Computed values

InSb3Se2Te4 in #160; HSE06+D3(BJ) (remark: doubtful: it includes the strain energy of another functional's geometry); E_f -0.23 eV atom⁻¹